Computed values

| Crystal | Space group | System | Functional | Result |
|---|---|---|---|---|
| Ir (iridium) | Fm-3m | argon interstitial, energetically preferred site, Ar with 4 neighboring Ir | r2SCAN meta-GGA | minimum Ar-Ir distance 2.11 angstrom; Ar offset from the nearest ideal Ir position 1.67 angstrom |
| IrSi (iridium monosilicide) | Pnma | Ar bound to the Si vacancy, Ar adjacent to 6 Ir and 2 Si | r2SCAN meta-GGA | minimum Ar-Ir distance 2.52 angstrom; minimum Ar-Si distance 2.98 angstrom; Ar–vacancy distance (vacancy on the nearest ideal Si site) 0.29 angstrom |